First-principles data

Q: What does rev-vdW-DF2 give for the reaction Ru(cymene)(chd)* → Ru(cymene)* + chd* on Ru(0001) precovered with 0.6 cymene per nm² (1.59 nm² cell, chd: 1,3-cyclohexadiene, cymene: p-cymene) (remark: DFT didn't follow the whole path; the saddle is mainly another motion than the bond's breaking)?
A: The Ru-C separation at the saddle point for the dissociating bond is 3.86 angstrom, the ν_imag of the transition state (magnitude, slab frozen) is 96 cm-1, the Q_ads^TS (Bader, net) is -0.35 e and the ΔE_ZPE‡ for the forward reaction is -0.12 eV.